We ran r2SCAN on sodium superoxide (Pbca) and found that its log moment slope with log volume is 0.06 and its hydrostatic bulk modulus is 36.3 GPa. We ran r2SCAN on LaCo3 (R-3m) and found that its log moment slope with log volume is 0.85 and its hydrostatic bulk modulus is 88.1 GPa.